compound, symmetry, case, functional, remark, net spin within the atom's Voronoi cell [electrons]
hafnium dioxide, "Pca21, orthorhombic", "(Y_Hf–H_i) defect complex, charge -1, spin 1/2, about C1 symmetry, nucleus: Y with 7 O at 2.19 to 2.36 Å and 1 H at 2.39 Å, part of the defect, 2.39 Å from the atom with the most spin", PBEsol on HSE06 geometries, this charge is never the stable one; the electron may be partly the host's own, -0.002